First-principles data

r2SCAN+U run on triclinic SrFe(CO₃)₂ in P1̄ finished: B0 = 90 GPa
r2SCAN+U run on monoclinic SrCoSeO₆ in C2 finished: B0 = 120 GPa
r2SCAN+U run on monoclinic Ni₂P₃O₁₀ in P2₁/m finished: B0 = 103 GPa
r2SCAN meta-GGA run on CuGa3P2Se2 in P-4m2 finished: B0 = 78 GPa
r2SCAN meta-GGA run on tetragonal VW₆Mo in P4/mmm finished: B0 = 300 GPa
r2SCAN meta-GGA run on tetragonal RuAl₃ in P4₂/mnm finished: B0 = 123 GPa
r2SCAN+rVV10 run on orthorhombic CsSmGeS₄ in P2₁2₁2₁ finished: B0 = 26 GPa
r2SCAN meta-GGA run on thiospinel Ni2CoS4 in Fd-3m finished: B0 = 88 GPa
r2SCAN meta-GGA run on tetragonal Pd₅AlSi in P4/mmm finished: B0 = 181 GPa
r2SCAN+U run on monoclinic CaMnF₅ in C2/c finished: B0 = 75 GPa
r2SCAN meta-GGA run on tetragonal Eu₂SiO₃Cl₂ in I4/m finished: B0 = 64 GPa
r2SCAN meta-GGA run on Ba2IrAu in P21/m finished: B0 = 38 GPa
r2SCAN+rVV10 run on alpha-V₂O₅ finished: B0 = 79 GPa [lab value: bulk modulus 50 GPa]
r2SCAN meta-GGA run on monoclinic Au₄ZnSn in P2/m finished: B0 = 104 GPa
r2SCAN meta-GGA run on half-Heusler ZrIrAs finished: B0 = 170 GPa
r2SCAN meta-GGA run on monoclinic Cu₂Au₈In in C2/m finished: B0 = 140 GPa